First-principles data

r²SCAN predicts that Fr2WF6 in Fm-3m has a lattice constant a of 9.270 Å.

GGA-PBEsol gives a (100) slab of ScCo4Sb2 in P42/mnm (3.6 Å thick) a magnetization M of 0.9 Bohr magnetons per atom.